Simulation summary

Within r2SCAN+D4, a 2D form of ordered In0.5Ga0.5S (parallel bilayer, S-on-Ga stacking) (remark: doubtful) is found to have an E_vac − E_VBM of 5.98 eV.